Cl substituting for Se (next to 1 Hf and 2 Ta) in a sheet of HfTaSe4 (under -3% of biaxial strain in its plane, 6.25% Cl) was studied in RPBE, where its density of electronic states g(E) within roughly 0.4 eV on either side of the Fermi level equals 0.280 states/eV per atom. Within GGA-PBEsol, O substituting for N in θ-TaN (P-6m2) (12.5% O) is found to have a density of electronic states g(E) within roughly 0.4 eV on either side of the Fermi level of 0.174 states/eV per atom. Within GGA-PBE, a neutral Nb antisite on the Ta site in TaNb2C3 (P-3m1) (24-atom cell) is found to have a density of electronic states g(E) within roughly 0.4 eV on either side of the Fermi level of 0.353 states/eV per atom. A Co-on-Cu substitution in fluorite-type Al2Cu (25% Co) was studied in GGA-PBE, where its density of electronic states g(E) within roughly 0.4 eV on either side of the Fermi level equals 0.386 states/eV per atom. BaSrZrRuO6 (F-43m) was studied in GGA-PBE, where its density of electronic states g(E) within roughly 0.4 eV on either side of the Fermi level equals 0.284 states/eV per atom, its spin polarization near the Fermi level equals -61.98 % and its maximum local spin moment equals 1.368 μ_B. A neutral Zr antisite on the W site in ZrWC (P3m1) (27-atom cell) was studied in LAK, where its density of electronic states g(E) within roughly 0.4 eV on either side of the Fermi level equals 0.416 states/eV per atom. A neutral Au antisite on the Ag site in AuAg (P-6m2) (36-atom cell) was studied in GGA-PBE (remark: doubtful), where its density of electronic states g(E) within roughly 0.4 eV on either side of the Fermi level equals 0.315 states/eV per atom. Within GGA-PBEsol, a neutral Ge vacancy (next to 3 C) in Ge3C (P63mc) (32-atom cell) (remark: doubtful) is found to have a density of electronic states g(E) within roughly 0.4 eV on either side of the Fermi level of 0.205 states/eV per atom. Within GGA-PBEsol, a 2D form of NbS2 is found to have a density of electronic states g(E) within roughly 0.4 eV on either side of the Fermi level of 0.678 states/eV per atom and a highest phonon frequency at q = 0 for the cell used in the calculation of 387.8 cm-1. Ti4Cu2O (F-43m) was studied in GGA-PBEsol, where its density of electronic states g(E) within roughly 0.4 eV on either side of the Fermi level equals 1.032 states/eV per atom. Li2AuP (P-3m1) (under +1.2% of biaxial strain in the (0001) plane (on the ordered crystal's own axes)) was studied in TPSS, where its density of electronic states g(E) within roughly 0.4 eV on either side of the Fermi level equals 0.083 states/eV per atom. A neutral Ag interstitial in Ag2Al5 (R-3m) (28-atom cell) was studied in GGA-PBEsol, where its density of electronic states g(E) within roughly 0.4 eV on either side of the Fermi level equals 0.337 states/eV per atom. TaMoS3Se (P3m1) was studied in GGA-PBE (remark: doubtful), where its density of electronic states g(E) within roughly 0.4 eV on either side of the Fermi level equals 0.343 states/eV per atom. A neutral Mg antisite on the Li site in LiMg2Pt (R-3m) (under +2% of biaxial strain in the (111) plane, 32-atom cell) was studied in r2SCAN+rVV10, where its density of electronic states g(E) within roughly 0.4 eV on either side of the Fermi level equals 0.340 states/eV per atom. Within r²SCAN, ZrTi3Si4 (Pm) is found to have a density of electronic states g(E) within roughly 0.4 eV on either side of the Fermi level of 0.363 states/eV per atom. Bi substituting for Pt in a sheet of PtSe2 (25% Bi) was studied in DFT-LDA, where its density of electronic states g(E) within roughly 0.4 eV on either side of the Fermi level equals 0.209 states/eV per atom. Within DFT-LDA, a Zn-on-Al substitution (next to 9 Al and 3 Mo) in MoAl5 (P-1) (1 in 30) is found to have a density of electronic states g(E) within roughly 0.4 eV on either side of the Fermi level of 0.215 states/eV per atom. Within r2SCAN+rVV10, an As-on-S substitution (site 2 of 8) in TiSn2NbS8 (P3m1) (12.5% As) is found to have a density of electronic states g(E) within roughly 0.4 eV on either side of the Fermi level of 0.315 states/eV per atom. lautite (CuAsS) (Pnma) was studied in DFT-LDA, where its density of electronic states g(E) within roughly 0.4 eV on either side of the Fermi level equals 0.084 states/eV per atom. Within PW91, cubic Ti2C is found to have a density of electronic states g(E) within roughly 0.4 eV on either side of the Fermi level of 0.542 states/eV per atom. Within GGA-PBEsol, a Ga-on-Si substitution (site 2 of 4) in Si6C5Ge (Pmm2) (8.33% Ga) is found to have a density of electronic states g(E) within roughly 0.4 eV on either side of the Fermi level of 0.045 states/eV per atom. Sn5Si4C3 (Cm) was studied in GGA-PBE (remark: doubtful), where its density of electronic states g(E) within roughly 0.4 eV on either side of the Fermi level equals 0.267 states/eV per atom. Within GGA-PBEsol, TiTa2Al9 (C2/m) is found to have a density of electronic states g(E) within roughly 0.4 eV on either side of the Fermi level of 0.262 states/eV per atom. Within r²SCAN, a neutral Ti vacancy in TiTaRe2 (Fm-3m) (32-atom cell) is found to have a density of electronic states g(E) within roughly 0.4 eV on either side of the Fermi level of 0.678 states/eV per atom.